- gallium monoarsenide, vacancy-carbon pair (V_As–C_As), charge +2, atom: As with 4 Ga at 2.39 to 2.50 Å, 4.0 Å from the defect: r2SCAN Bader charge of As (ground state) -0.65 e, change in the Bader charge of As (from the perfect crystal) 0.02 e